First-principles data

Crystal	Space group	System	Method	Remark	E_g at the highest stress reached with r2SCAN [eV]
silicon	Fd-3m	uniaxial tension along [100] superimposed on a constant hydrostatic pressure of 4 GPa, other stress components relaxed, stress and strain relative to the hydrostatic state	HSE06 on r2SCAN geometries	on a coarse k-mesh that may miss the band edges	0.00